{"formula": "TiCo2Si6 (titanium cobalt silicide)", "sg": "P-3m1", "xc": "DFT (LDA)", "remark": "doubtful: it includes the strain energy of another functional's geometry", "formation energy [eV/atom]": -0.5}
{"formula": "Pb4MgSe3Te2", "sg": "R-3m", "xc": "PET-OMat-S (machine-learned potential)", "formation energy [eV/atom]": -0.6}